We ran HSE06 on a Ga-on-N antisite defect in α-gallium nitride (charge +3, spin 1/2, about Cs symmetry, nucleus: Ga with 3 N at 1.89 Å, 3.38 Å from the atom with the most spin) (remark: this charge is never the stable one; the isotropic part lacks core polarization) and found that its isotropic hf interaction constant a of ⁶⁹Ga is 28.4 MHz and its b(⁶⁹Ga) (axial hf term, A∥ = a + 2b) is 6.02 MHz.

We ran ωB97M-V//ωB97X-D3(BJ) on GaO⁺ formation from gas-phase GaO$_2$ (e⁻ + GaO$_2$ → GaO⁺ + O + 2e⁻) (remark: not checked against measurements; unsure, as CCSD(T) disagrees) and found that its E$_{th}$ (thermochemical, 0 K) is 12.74 eV.

We ran rev-vdW-DF2 on Mo(NH)F$_5$* + H* → Mo(NH)F$_4$* + HF* on the Mo/N-terminated β-Mo$_2$N(001) surface (remark: this method puts whole depositions too far uphill) and found that its surface reaction energy ΔE, each adsorbate in its own cell is -0.79 eV.

When the reaction Si-O + H2O → Si-OH + H-O of one molecule with one Si-O bond in amorphous La2Si2O7 (at one 1.64 Å bond picked as typical, with the attacked Si bonded to 4 O, and the leaving O to 1 Si and 2 La at angles of 95° and 118° to the bond) is calculated with r2SCAN+rVV10 (remark: a learned potential made the glass; other bonds change too), the ΔE$_{ZPE}$ (free gas + empty glass → pre-reactive complex) is 0.13 eV and the zero-point energy correction to the reaction energy (relative to the free gas and the empty glass) is 0.08 eV.

When RbGa7 (R-3m) (r2SCAN structure) is calculated with HSE06 + Boltzmann transport with a constant mean free path (remark: the same calculation in r2SCAN missed its lab check; so anisotropic that a polycrystal's value can lie far from the mean), the single-band carrier concentration at 295 K from the absolute value of the mean R$_H$ is 0.129 ×10²² cm⁻³ and the Hall-effect mobility at 295 K per nm of carrier mean free path is 9.61 cm²/(V s).

We ran PBEsol on tungsten (W) (Im-3m) (in tension along [100], other stresses relaxed) and found that its true stress at 15% elongation is 29.9 GPa, its true stress at 16.2% elongation is 29.4 GPa and its true stress at 17.5% elongation is 28.2 GPa.

We ran HSE06 on r2SCAN geometries on an In atom (with a share of the trapped electrons; neighbours O at 2.13, 2.21, 2.24, 2.26 and 2.33 Å; nearest metal In at 2.81 Å; 2.71 Å from the defect) at interstitial H (charge -1; as a hydroxyl; nearest metals Ga at 2.3 Å, In at 2.4 Å, Zn at 2.7 Å, In at 2.7 Å and Zn at 2.8 Å) in amorphous In-Ga-Zn-O (In:Ga:Zn = 2:1:2) (remark: such values missed their lab check, which had only other elements; a learned potential made the glass; it may ionize in a larger cell; metals trap two of the electrons, and in HSE06 such forms are almost never as stable as charge +1) and found that its nuclear quadrupole interaction constant C_Q(¹¹⁵In) is -250 MHz and its quadrupole asymmetry parameter η is 0.85.

When the gas-phase reaction Ta((CH3)3CN)(N(CH3)2)3 → Ta(N(CH3)2)3 + (CH3)3CN is calculated with ωB97M-V//PBE0-D3(BJ) (remark: not checked against measurements; a species has a lower, rearranged form), the ΔH$_r$(T = 298 K) is 586.7 kJ/mol.

When the (130) surface plane of scandium monosilicide (ScSi) (Cmcm) (outer planes as cut: Si/Si/Sc/Sc at depths of 0.0/1.3/1.7/2.1 Å, axes: 4.0 × 9.9 × 3.7 Å) is calculated with rev-vdW-DF2 (remark: not checked against measurements), the E$_{vac}$ − E$_F$ is 5.2 eV.

When N_Se in free-standing monolayer 1T-SnSe$_2$ is calculated with r2SCAN+rVV10 + SOC (remark: such values missed their lab check), the acceptor ionization energy (-/0) is 0.72 eV, the transition level ε(-/0) measured down from the CBM is 0.35 eV and the (0/-1) transition level referenced to vacuum is -5.57 eV.

When the reaction Hf(NMe2)4 → Hf(NMe2)3* + NMe2* (Hf(NMe2)4 = tetrakis(dimethylamido)hafnium) at a full inhibitor layer of diethyl sulfide (bound by Et2S → C2H5S* + C2H5*; 2.5 per nm²), less one molecule per cell, on bare (0001) face of ruthenium (1.57 nm² cell) is calculated with r2SCAN+rVV10 (remark: not checked against measurements; the inhibitors move aside, over an unknown barrier), the energy of the adsorbed products relative to the separated reactants is -1.19 eV.

When a Zn atom (neighbours O at 1.88, 1.95 and 2.01 Å; nearest metal In at 2.99 Å; 1.8 Å from the defect) at an O vacancy (charge +1; the missing O was bonded to 3 In and 1 Zn; nearest metals Zn at 1.8 Å, In at 2.0 Å, In at 2.3 Å, In at 2.5 Å and Ga at 3.6 Å) in InGaZnO$_4$ in the amorphous phase is calculated with LAK on r2SCAN geometries (remark: not checked against measurements; a learned potential made the glass; the isotropic part lacks core polarization; this form is never the stable one in HSE06), the A$_{iso}$(⁶⁷Zn) is 146 MHz, the ⁶⁷Zn HFC tensor principal value of least magnitude is 137 MHz, the zinc-67 principal hyperfine parameter A of intermediate magnitude is 139 MHz and the zinc-67 principal hyperfine parameter A of largest magnitude is 162 MHz.